reaction of surface-bound Mo(NH)Br2 with one hydrogen adatom that leaves Mo(NH)Br and HBr adsorbed on the Mo/N-terminated (001) face of beta-phase Mo2N; optB88-vdW//rev-vdW-DF2 (remark: this method puts whole depositions too far uphill); reaction energy for separately adsorbed reactants and products: 1.55 eV
CuAu-I ordered In0.5Ga0.5As (space group No. 115), missing Ga atom next to a substitutional Si impurity at the In site, an ordered alloy, in its lowest form at each charge; DFT-HSE06 (remark: it may have changed its form; not checked against measurements); CTL (0/-1) referenced to the valence band edge, cell volume changed hydrostatically by -1.5%: 0.099 eV; ε(0/-1) − E_VBM at -2% biaxial (001) strain: 0.044 eV
a-In–Ga–Zn–O with cation ratio In:Ga:Zn = 1:2:1, Ga atom (bonded to 4 O; 3.46 Å from the defect) at an O vacancy holding two H (charge 0; as two H on metals; the missing O was bonded to 1 In, 2 Ga and 1 Zn; nearest metals Ga at 1.8 Å, Ga at 2.1 Å, In at 2.1 Å, Zn at 2.6 Å and Zn at 3.6 Å); LAK on r2SCAN geometries (remark: such values missed their lab check; a learned potential made the glass); ⁷¹Ga quadrupolar coupling constant C_Q: -23.1 MHz
polar orthorhombic (Pca21) ZrO2 with Al on 6.25% of the cation sites and compensating vacancies on 1.56% of the O sites, (111) film at 0% biaxial strain, one quasi-random Zr30Al2O63 cell; HSE06 on r2SCAN+rVV10 geometries (remark: not checked against measurements); calculated bandgap (counting any defect levels): 5.16 eV